DFT results

Calculations on a film, in (001) orientation, of manganese ditelluride (about 8 Å thick, with Sn for the outermost Mn) with GGA-PBE yield a mean distance to the nearest neighbour of 2.785 Å, a height between the outermost atoms of 7.290 Å and a distance from a replaced site to the nearest atom of the rest of the film of 2.877 Å.
With GGA-PBE, we obtain for the ordered Zr0.5Ti0.5N (11-20) surface (No. 166) (7.8 Å film) a mean distance to the nearest neighbour of 2.072 Å, a distance between the film's outermost nuclei of 6.152 Å and a shortest distance between two atoms of 1.974 Å.
Calculations on a film, in (0001) orientation, of gadolinia (about 12 Å thick, with S for the outermost O) with GGA-PBEsol yield a mean distance to the nearest neighbour of 2.438 Å, a height between the outermost atoms of 11.62 Å and a distance from a replaced site to the nearest atom of the rest of the film of 2.579 Å.
With DFT-LDA, we obtain for the Ir5Ru (010) surface (No. 12) (12.1 Å film) a mean distance to the nearest neighbour of 2.608 Å, a distance between the film's outermost nuclei of 10.50 Å and a shortest distance between two atoms of 2.568 Å.